Computed values

We ran DFT-PBE on NiPdCoFe3 (P4mm, #99) and found that its cell volume per atom is 12.4 Å^3/atom. When In4P3As (Amm2, #38) (+1% uniaxial strain along [001]) is calculated with DFT-PBEsol, the cell volume per atom is 26.2 Å^3/atom.